Formula & Space group & System & Method & Remark & Dilute-limit defect resistivity per at.% [μΩ cm per at.%] \\
\hline
osmium silicide (OsSi) & Pm-3m & vacant osmium site & r2SCAN + defect scattering theory & not checked against measurements; may not be converged with the cell's size; spin-orbit coupling would change it & 4.34 \\